GdPt2In7 (space group I4/mmm) was studied in r2SCAN meta-GGA, where its bulk modulus B0 equals 84 GPa.
Within r2SCAN meta-GGA, BaIn2 (space group Imma) is found to have a bulk modulus B0 of 35 GPa.
Within r2SCAN meta-GGA, CuAl2AsSe2 (space group I-4m2) is found to have a bulk modulus B0 of 73 GPa.
Within r2SCAN meta-GGA, Ni6SiAs (space group P4/mmm) is found to have a bulk modulus B0 of 221 GPa.